Computed values

| compound | symmetry | method | enthalpy of formation [eV atom⁻¹] |
|---|---|---|---|
| CuPt-ordered GaInAs2 | R3m | DFT-PBEsol | -0.23 |